First-principles data

CaMnIrGe$_{2}$ [I-4m2] / PBEsol+DMFT / highest long-lived on-site d-electron moment in the paramagnetic (PM) phase: 2.833 Bohr magnetons / largest instantaneous d-shell magnetic moment: 3.148 Bohr magnetons
LiNbIrAl [F-43m] / PBEsol+DMFT / highest long-lived on-site d-electron moment in the paramagnetic (PM) phase: 0.000 Bohr magnetons / largest instantaneous d-shell magnetic moment: 1.723 Bohr magnetons
Fe$_{2}$NiP [I-4] / PBEsol+DMFT / highest long-lived on-site d-electron moment in the paramagnetic (PM) phase: 1.908 Bohr magnetons / largest instantaneous d-shell magnetic moment: 2.393 Bohr magnetons
Fe$_{5}$Pt$_{6}$Ni [Cmmm] / PBEsol+DMFT / highest long-lived on-site d-electron moment in the paramagnetic (PM) phase: 2.773 Bohr magnetons / largest instantaneous d-shell magnetic moment: 2.944 Bohr magnetons
ZrTi4Co [P4/mmm], (110) surface, 6.3 Å film / PBEsol+DMFT / highest long-lived on-site d-electron moment in the paramagnetic (PM) phase: 0.397 Bohr magnetons / largest instantaneous d-shell magnetic moment: 1.731 Bohr magnetons / quasiparticle mass renormalisation: 1.243
Ni3RhAg2Cu6 [I4mm] / PBEsol+DMFT / highest long-lived on-site d-electron moment in the paramagnetic (PM) phase: 0.427 Bohr magnetons / largest instantaneous d-shell magnetic moment: 1.134 Bohr magnetons / quasiparticle mass renormalisation: 1.822
D019 Co$_{3}$Pt / PBEsol+DMFT / highest long-lived on-site d-electron moment in the paramagnetic (PM) phase: 0.982 Bohr magnetons / largest instantaneous d-shell magnetic moment: 1.696 Bohr magnetons
BaCu$_{3}$O$_{4}$ [Cmmm] / PBEsol+DMFT / highest long-lived on-site d-electron moment in the paramagnetic (PM) phase: 0.447 Bohr magnetons / largest instantaneous d-shell magnetic moment: 0.905 Bohr magnetons
Cu2Sb-type manganese aluminum germanide [P4/nmm], point defect $\mathrm{Pb_{Ge}}$, 1 in 8 / PBEsol+DMFT / highest long-lived on-site d-electron moment in the paramagnetic (PM) phase: 2.277 Bohr magnetons / largest instantaneous d-shell magnetic moment: 2.794 Bohr magnetons
Y2Co12P7 [P-6], Se substituting for P (site 1 of 3), 1 in 14 / PBEsol+DMFT / highest long-lived on-site d-electron moment in the paramagnetic (PM) phase: 0.382 Bohr magnetons / largest instantaneous d-shell magnetic moment: 1.455 Bohr magnetons
Mg4Rh2Ag3 [P-3m1] / PBEsol+DMFT / highest long-lived on-site d-electron moment in the paramagnetic (PM) phase: 0.029 Bohr magnetons / largest instantaneous d-shell magnetic moment: 0.936 Bohr magnetons / quasiparticle mass renormalisation: 1.046
TaRu$_{2}$In(110) surface [P4/mmm], 4.5 Å film / PBEsol+DMFT / highest long-lived on-site d-electron moment in the paramagnetic (PM) phase: 0.180 Bohr magnetons / largest instantaneous d-shell magnetic moment: 1.523 Bohr magnetons / quasiparticle mass renormalisation: 1.174
Hf3Ta2NbC6 [P-1], neutral Ta vacancy, 24-atom cell / PBEsol+DMFT / highest long-lived on-site d-electron moment in the paramagnetic (PM) phase: 0.056 Bohr magnetons / largest instantaneous d-shell magnetic moment: 1.636 Bohr magnetons
MnFe$_{3}$(110) surface [P4/mmm], 7.8 Å film / PBEsol+DMFT / highest long-lived on-site d-electron moment in the paramagnetic (PM) phase: 3.083 Bohr magnetons / largest instantaneous d-shell magnetic moment: 3.374 Bohr magnetons
Sc$_{3}$CoAl$_{3}$Sn$_{2}$ [P-62m] / PBEsol+DMFT / highest long-lived on-site d-electron moment in the paramagnetic (PM) phase: 0.100 Bohr magnetons / largest instantaneous d-shell magnetic moment: 1.384 Bohr magnetons / quasiparticle mass renormalisation: 1.068
Fe2Co5Ni2Si [P4/mmm] / PBEsol+DMFT / highest long-lived on-site d-electron moment in the paramagnetic (PM) phase: 1.931 Bohr magnetons / largest instantaneous d-shell magnetic moment: 2.452 Bohr magnetons